Simulation summary

Formula	Space group	Case	Theory	Remark	Result
In1 Li1 O1	P-42m	-	r2SCAN meta-GGA	-	DOS within ~0.4 eV of E_F 0.240 states/eV per atom
Al2 C4 Ti3 W3	P-3m1	-	DFT-LDA	-	DOS within ~0.4 eV of E_F 0.361 states/eV per atom
Al2 As3 Ga1	Cmcm	under 8 GPa	DFT-LDA	-	DOS within ~0.4 eV of E_F 0.399 states/eV per atom
Pd1 Si8 Ti7	Pm	-	DFT (PBEsol)	-	DOS within ~0.4 eV of E_F 0.572 states/eV per atom
N1 Ti1	P63/mmc	-	r2SCAN meta-GGA	-	DOS within ~0.4 eV of E_F 0.401 states/eV per atom
Ni9Al3C	P4/mmm	-	DFT (PBE)	-	DOS within ~0.4 eV of E_F 0.641 states/eV per atom
N3 Ta1 W2	P-62c	(0001) biaxial strain, ε = +2.4%	DFT (PBE)	-	DOS within ~0.4 eV of E_F 0.489 states/eV per atom; E(ε) − E(0) 24.84 meV atom⁻¹; average in-plane normal stress (+ tensile, − compressive) 15.41 GPa
Co3 Ni1 Si8	R-3m	uniaxially strained by +1% along [11-20]	revPBE	-	DOS within ~0.4 eV of E_F 0.280 states/eV per atom
Fe5 Ni1 O8	R-3m	(10-10) biaxial strain, ε = -1.5%	DFT (PBE)	not the ground state; doubtful	DOS within ~0.4 eV of E_F 0.692 states/eV per atom; DOS spin polarization near E_F -92.59 %; largest on-site spin moment 3.480 μ_B; E(ε) − E(0) 3.282 meV atom⁻¹; average in-plane normal stress (+ tensile, − compressive) -3.391 GPa
Mo1 S8 Ta1 W2	P-6m2	(0001) biaxial strain, ε = -1%	GFN1-xTB (tight binding)	-	DOS within ~0.4 eV of E_F 0.241 states/eV per atom; E(ε) − E(0) 2.285 meV atom⁻¹; average in-plane normal stress (+ tensile, − compressive) -2.222 GPa
Mo1 Nb1 Se8 W2	P-6m2	-	r2SCAN meta-GGA	-	DOS within ~0.4 eV of E_F 0.200 states/eV per atom
Ge2 Si8 Ta2 W3	Fmm2	(001) biaxial strain, ε = +3%	DFT (PBEsol)	-	DOS within ~0.4 eV of E_F 0.259 states/eV per atom; E(ε) − E(0) 33.92 meV atom⁻¹; average in-plane normal stress (+ tensile, − compressive) 12.22 GPa